DFT results

cobalt in P63/mmc, under [10-10] uniaxial tensile stress
functional: PBEsol
transverse strain (perpendicular to the load and to [-12-10], at 1% tensile strain): -0.2 %
transverse strain (perpendicular to the load and to [-12-10], at 2.5% tensile strain): -0.4 %
transverse strain (perpendicular to the load and to [-12-10], at 5% tensile strain): -0.9 %
transverse strain (perpendicular to the load and to [-12-10], at 7.5% tensile strain): -1.5 %
transverse strain (perpendicular to the load and to [-12-10], at 10% tensile strain): -2.2 %

ruthenium monosilicide in Pm-3m, uniaxial tension along [111] superimposed on a constant hydrostatic tensile stress of 2 GPa, other stress components relaxed, stress and strain relative to the hydrostatic state
functional: r2SCAN
remark: past the first instability in r2SCAN
transverse strain (along [1-10], at 22.5% tensile strain): -5.6 %
transverse strain (along [1-10], at 25% tensile strain): -6.2 %
transverse strain (along [1-10], at 27.5% tensile strain): -6.7 %
transverse strain (along [1-10], at 30% tensile strain): -7.2 %
transverse strain (along [1-10], at 32.5% tensile strain): -7.7 %

indium arsenide in F-43m, pulled along [111] under a steady isostatic pressure of 4 GPa, otherwise free to deform, stress and strain zeroed after pressurization
functional: r2SCAN
transverse strain (perpendicular to the load and to [1-10], at 15% tensile strain): -3.0 %
transverse strain (perpendicular to the load and to [1-10], at 17.5% tensile strain): -3.3 %
transverse strain (perpendicular to the load and to [1-10], at 20% tensile strain): -3.4 %
transverse strain (perpendicular to the load and to [1-10], at 21.4% tensile strain): -3.4 %
transverse strain (perpendicular to the load and to [1-10], at 22.5% tensile strain): -3.4 %
transverse strain (perpendicular to the load and to [1-10], at 23.8% tensile strain): -3.4 %

TiN in Fm-3m, ordered alloy with Nb on 1 of 8 Ti sites, neutral Ti7NbN8 cell of symmetry Fm-3m, in tension along [100], other stresses relaxed
functional: r2SCAN
transverse strain (along [010], at 1% tensile strain): -0.2 %
transverse strain (along [010], at 2.5% tensile strain): -0.4 %
transverse strain (along [010], at 5% tensile strain): -0.8 %
transverse strain (along [010], at 7.5% tensile strain): -1.1 %
transverse strain (along [010], at 10% tensile strain): -1.5 %
transverse strain (along [010], at 12.5% tensile strain): -1.8 %

Ge in Fd-3m, ordered alloy with S on 1 of 16 Ge sites, neutral Ge15S cell of symmetry R3m, in tension along [111], other stresses relaxed
functional: r2SCAN
transverse strain (perpendicular to the load and to [1-10], at 15% tensile strain): -2.3 %
transverse strain (perpendicular to the load and to [1-10], at 17.5% tensile strain): -2.5 %
transverse strain (perpendicular to the load and to [1-10], at 20% tensile strain): -2.7 %
transverse strain (perpendicular to the load and to [1-10], at 22.5% tensile strain): -2.9 %

PtSi in Pnma, MnP-type structure, axes b < a < c, in tension along [010], other stresses relaxed
functional: r2SCAN
remark: in r2SCAN the structure is unstable, or nearly so, even before it's strained
transverse strain (perpendicular to the load and to [100], at 15% tensile strain): -7.2 %
transverse strain (perpendicular to the load and to [100], at 16.2% tensile strain): -8.2 %
transverse strain (perpendicular to the load and to [100], at 17.5% tensile strain): -9.7 %

zirconium nitride in Fm-3m, pulled along [111] under a steady isostatic pressure of 4 GPa, otherwise free to deform, stress and strain zeroed after pressurization
functional: r2SCAN
remark: past the first instability in r2SCAN
transverse strain (perpendicular to the load and to [1-10], at 37.5% tensile strain): -4.7 %
transverse strain (perpendicular to the load and to [1-10], at 40% tensile strain): -4.7 %
transverse strain (perpendicular to the load and to [1-10], at 42.5% tensile strain): -4.9 %
transverse strain (perpendicular to the load and to [1-10], at 45% tensile strain): -5.0 %
transverse strain (perpendicular to the load and to [1-10], at 47.5% tensile strain): -5.5 %

molybdenum in Im-3m, ordered alloy with Pt substituting for 1 of 16 Mo atoms, Mo15Pt cell in Pm-3m, no net charge, uniaxial-stress tension in [100], other stress components zero
functional: r2SCAN
transverse strain (perpendicular to the load and to [010], at 1% tensile strain): -0.3 %
transverse strain (perpendicular to the load and to [010], at 2.5% tensile strain): -0.7 %
transverse strain (perpendicular to the load and to [010], at 5% tensile strain): -1.4 %
transverse strain (perpendicular to the load and to [010], at 7.5% tensile strain): -2.2 %
transverse strain (perpendicular to the load and to [010], at 10% tensile strain): -2.9 %
transverse strain (perpendicular to the load and to [010], at 11.2% tensile strain): -3.4 %

ruthenium in Fm-3m, compressed along the [100] axis, cell otherwise free to relax
functional: r2SCAN
remark: run without spin, though a magnetic state lies lower at the highest stress
transverse strain (perpendicular to the load and to [010], at 0.8% compressive strain): 0.3 %
transverse strain (perpendicular to the load and to [010], at 2% compressive strain): 0.7 %
transverse strain (perpendicular to the load and to [010], at 4% compressive strain): 1.4 %
transverse strain (perpendicular to the load and to [010], at 6% compressive strain): 2.1 %
transverse strain (perpendicular to the load and to [010], at 8% compressive strain): 2.9 %

WC in P-6m2, WC-type structure, in compression along [10-10], other stresses relaxed
functional: r2SCAN
remark: past the first instability in r2SCAN
transverse strain (along [-12-10], at 16% compressive strain): 10.4 %
transverse strain (along [-12-10], at 17% compressive strain): 12.1 %
transverse strain (along [-12-10], at 18% compressive strain): 14.7 %

titanium aluminide in P4/mmm, L1₀, compressive loading along [100], remaining stress components relaxed to zero
functional: r2SCAN
remark: run without spin, though a magnetic state lies lower at the highest stress
transverse strain (perpendicular to the load and to [010], at 0.8% compressive strain): 0.3 %
transverse strain (perpendicular to the load and to [010], at 2% compressive strain): 0.7 %
transverse strain (perpendicular to the load and to [010], at 4% compressive strain): 1.6 %
transverse strain (perpendicular to the load and to [010], at 6% compressive strain): 2.5 %
transverse strain (perpendicular to the load and to [010], at 8% compressive strain): 3.4 %
transverse strain (perpendicular to the load and to [010], at 10% compressive strain): 4.5 %

gallium nitride in F-43m, under [111] uniaxial tensile stress
functional: r2SCAN
transverse strain (along [1-10], at 13.6% tensile strain): -1.2 %
transverse strain (along [1-10], at 15% tensile strain): -1.2 %
transverse strain (along [1-10], at 17.5% tensile strain): -0.9 %